4H-SiC, point defect B_C, 4H, C(k) site, neutral charge state, 1 unpaired electron, defect concentration 1 × 10²⁰ cm⁻³, directionally averaged by PBEsol (partly with r2SCAN force constants) + T-matrix and Boltzmann transport (remark: the same calculation in r2SCAN missed its lab check; leaves out scattering by the defect's spin or reorientation; rough, as its electronic state depends on the k-points; the force constants are rough; sensitive to a small gap between the defect's levels) → lattice thermal conductivity at 300 K (free paths limited by boundaries to 20 nm) 26.3 W/(m K), lattice thermal conductivity at 300 K (free paths limited by boundaries to 100 nm) 60.6 W/(m K), lattice thermal conductivity at 300 K (free paths limited by boundaries to 1000 nm) 121 W/(m K)